First-principles data

| Compound | System | Functional | Remark | Result |
|---|---|---|---|---|
| Ge-doped zinc-blende Zn0.67Mg0.33O (2.08% of cation sites) with 2.08% compensating cation vacancies | zero pressure, one Zn30Mg16GeO48 SQS | r2SCAN+rVV10 | - | CN_eff(O) 3.9; mean bond length of oxygen atoms 1.957 Å |
| antipolar o-Hf0.5Zr0.5O2 (Pbca) with Ce substituted at 6.25% of the cation sites | coherent with the (111) plane of the polar phase at -3% biaxial strain, in its own most stable orientation, one SQS supercell (Hf15Zr15Ce2O64) | r2SCAN+rVV10 | - | CN_eff(O) 3.4; mean bond length of oxygen atoms 2.125 Å |
| barium-doped Hf0.25Zr0.75O2, monoclinic P21/c polymorph, 6.25% cation-site substitution, 3.12% of O sites vacant as compensation | zero pressure, one Zr23Hf7Ba2O62 SQS | r2SCAN+rVV10 | - | CN_eff(O) 3.3; mean bond length of oxygen atoms 2.137 Å |
| antipolar orthorhombic (Pbca) Hf0.5Zr0.5O2 with La on 6.25% of the cation sites and compensating vacancies on 1.56% of the O sites | clamped to the polar phase's (111) plane at +3% biaxial strain, in its own lowest orientation, one quasi-random Hf15Zr15La2O63 cell | r2SCAN+rVV10 | - | CN_eff(O) 3.3; mean bond length of oxygen atoms 2.157 Å |
| antipolar Pbca phase of Hf0.5Zr0.5O2 with Cr substituted on 6.25% of the cation sites and 1.56% of the O sites vacant for charge compensation | zero pressure, one Hf15Zr15Cr2O63 SQS | r2SCAN+rVV10 | - | CN_eff(O) 3.4; mean bond length of oxygen atoms 2.127 Å |
| polar orthorhombic (Pca21) ZrO2 with Y on 6.25% of the cation sites and Ta on 6.25% of the cation sites | clamped to the polar phase's (001) plane at +2% biaxial strain, in its own lowest orientation, one quasi-random Zr28Y2Ta2O64 cell | r2SCAN+rVV10 | - | CN_eff(O) 3.3; mean bond length of oxygen atoms 2.148 Å |
| tetragonal (P42/nmc) Hf0.5Zr0.5O2 with Sr on 3.12% of the cation sites and compensating vacancies on 1.56% of the O sites | stress-free, one quasi-random Zr16Hf15SrO63 cell | r2SCAN+rVV10 | the tetragonal cell is distorted, and is tetragonal only on average | CN_eff(O) 3.3; mean bond length of oxygen atoms 2.141 Å |
| Ca-doped polar orthorhombic Hf0.25Zr0.75O2 (Pca2₁) with Ca on 3.12% of cation sites and charge-compensating vacancies on 1.56% of O sites | zero pressure, one Zr24Hf7CaO63 SQS | r2SCAN+rVV10 | - | CN_eff(O) 3.4; mean bond length of oxygen atoms 2.141 Å |
| (Lu, Ta) co-doped monoclinic HfO2 (P21/c) with 12.5% Lu and 12.5% Ta on the cation sites | zero pressure, one Hf24Lu4Ta4O64 SQS | r2SCAN+rVV10 | - | CN_eff(O) 3.4; mean bond length of oxygen atoms 2.122 Å |
| tetragonal (P42/nmc) Hf0.5Zr0.5O2 with Ge on 3.12% of the cation sites and uncompensated vacancies on 3.12% of the O sites | stress-free, one quasi-random Zr16Hf15GeO62 cell | r2SCAN+rVV10 | - | CN_eff(O) 3.3; mean bond length of oxygen atoms 2.139 Å |
| Hf0.5Zr0.5O2 in the tetragonal P42/nmc structure with Lu replacing 12.5% of the cations, charge-balanced by vacancies on 3.12% of the O sites | zero pressure, one Hf14Zr14Lu4O62 SQS | r2SCAN+rVV10 | - | CN_eff(O) 3.5; mean bond length of oxygen atoms 2.163 Å |
| (Ca, W) co-doped monoclinic ZrO2 (P21/c) with 6.25% Ca and 6.25% W on the cation sites | zero pressure, one Zr28Ca2W2O64 SQS | r2SCAN+rVV10 | - | CN_eff(O) 3.3; mean bond length of oxygen atoms 2.128 Å |
| Er-doped polar orthorhombic Hf0.5Zr0.5O2 (Pca2₁) with Er on 6.25% of cation sites and charge-compensating vacancies on 1.56% of O sites | zero pressure, one Hf15Zr15Er2O63 SQS | r2SCAN+rVV10 | - | CN_eff(O) 3.4; mean bond length of oxygen atoms 2.140 Å |
| polar orthorhombic (Pca21) Hf0.5Zr0.5O2 with Ce on 12.5% of the cation sites | (001) film at -2% biaxial strain, one quasi-random Hf14Zr14Ce4O64 cell | r2SCAN+rVV10 | - | CN_eff(O) 3.4; mean bond length of oxygen atoms 2.137 Å |
| tetragonal polymorph of HfO2 (P42/nmc) with 6.25% of its cation sites taken by Al and 6.25% by Nb | coherent with the (001) plane of the polar phase at -2% biaxial strain, in its own most stable orientation, one SQS supercell (Hf28Al2Nb2O64) | r2SCAN+rVV10 | the tetragonal cell is distorted, and is tetragonal only on average | CN_eff(O) 3.0; mean bond length of oxygen atoms 2.078 Å |
| antipolar orthorhombic (Pbca) Hf0.5Zr0.5O2 with Sc on 18.8% of the cation sites and compensating vacancies on 4.69% of the O sites | stress-free, one quasi-random Hf13Zr13Sc6O61 cell | r2SCAN+rVV10 | - | CN_eff(O) 3.5; mean bond length of oxygen atoms 2.136 Å |
| Ti-doped Pbcn Hf0.5Zr0.5O2 (18.8 cat.% Ti) | zero pressure, one Hf13Zr13Ti6O64 SQS | r2SCAN+rVV10 | - | CN_eff(O) 2.8; mean bond length of oxygen atoms 2.054 Å |
| P21/c Hf0.5Zr0.5O2 co-doped with 12.5% La on the cation sublattice and 6.25% F on the anion sublattice | zero pressure, one Hf14Zr14La4O60F4 SQS | r2SCAN+rVV10 | - | CN_eff(O) 3.3; mean bond length of oxygen atoms 2.149 Å; CN_eff(F) 2.6; mean bond length of fluorine atoms 2.258 Å |
| Hf0.5Zr0.5O2 in the tetragonal P42/nmc structure with In replacing 12.5% of the cations, charge-balanced by vacancies on 3.12% of the O sites | zero pressure, one Hf14Zr14In4O62 SQS | r2SCAN+rVV10 | - | CN_eff(O) 3.4; mean bond length of oxygen atoms 2.150 Å |
| Sm-doped polar orthorhombic Hf0.5Zr0.5O2 (Pca2₁) with Sm on 18.8% of cation sites and charge-compensating vacancies on 4.69% of O sites | zero pressure, one Hf13Zr13Sm6O61 SQS | r2SCAN+rVV10 | the polar phase is strongly distorted; a more distorted form of the stress-free polar phase is lower | CN_eff(O) 3.3; mean bond length of oxygen atoms 2.152 Å |
| strontium-doped Hf0.5Zr0.5O2, monoclinic P21/c polymorph, 3.12% cation-site substitution, 1.56% of O sites vacant as compensation | coherent with the (001) plane of the polar phase at -3% biaxial strain, in its own most stable orientation, one SQS supercell (Zr16Hf15SrO63) | r2SCAN+rVV10 | - | CN_eff(O) 3.3; mean bond length of oxygen atoms 2.106 Å |
| tetragonal (P42/nmc) ZrO2 with Y on 12.5% of the cation sites and Nb on 12.5% of the cation sites | stress-free, one quasi-random Zr24Y4Nb4O64 cell | r2SCAN+rVV10 | - | CN_eff(O) 3.1; mean bond length of oxygen atoms 2.132 Å |
| monoclinic (P21/c) Hf0.5Zr0.5O2 with Y on 6.25% of the cation sites, compensating vacancies on 1.56% of the O sites and uncompensated vacancies on 1.56% of the O sites | stress-free, one quasi-random Hf15Zr15Y2O62 cell | r2SCAN+rVV10 | - | CN_eff(O) 3.4; mean bond length of oxygen atoms 2.137 Å |
| Hf0.5Zr0.5O2 (Pbcn, SG 60) with manganese at 3.12% of cation sites, charge neutrality being kept by oxygen vacancies at 1.56% of oxygen sites | zero pressure, one Zr16Hf15MnO63 SQS | r2SCAN+rVV10 | - | CN_eff(O) 2.9; mean bond length of oxygen atoms 2.086 Å |